Computed values

Task: estimate the DFT-r2SCAN result for Zn on V's site in V2AlC in P63/mmc.
Answer: magnetic moment of Zn 0 μB, relaxation volume 2.7 Å³, shortest Zn-C distance 2.17 Å and shortest Zn-Al distance 2.64 Å

Q: What does DFT-r2SCAN give for a substitutional zinc dopant (Zn_{Ti}) in hexagonal Ti in P6_3/mmc?
A: The magnetic moment of Zn is 0 μB and the shortest Zn-Ti distance is 2.84 Å.

Task: estimate the DFT-r2SCAN result for an added Zn atom in NbB2 in P6/mmm (having taken the site of one B, which it pushed off).
Answer: magnetic moment of Zn 0 μB, relaxation volume 19.6 Å³ and shortest Zn-B distance 1.98 Å